First-principles data

formula & system & theory & remark & O 1s binding energy (referenced to the vacuum level of the adsorbate-free surface, calibrated to one measured line) [eV] & O 1s CLS relative to the substrate component [eV] \\
\hline
hydroxylated m-HfO2(-111) slab with 2.3 singly coordinated and 2.3 bridge-bonded OH groups per nm² of surface & surface O atom (bonded to Hf, and to Si of the adsorbate; accepting an H bond from O; level with the adsorbate-free surface's top heavy atom) beside the adsorbed product of the step O-SiH2(NEt2)* + H2O → O-SiH2(OH)* + HNEt2 (earlier: SiH2(NEt2)2 binds at O-H and loses NEt2 as HNEt2), adsorbed at an areal density of 0.76/nm² & PBEsol ΔSCF on r2SCAN+rVV10 geometries & its lab check passed, but had no case like this; the product may have lower forms & 535.41 & 0.06 \\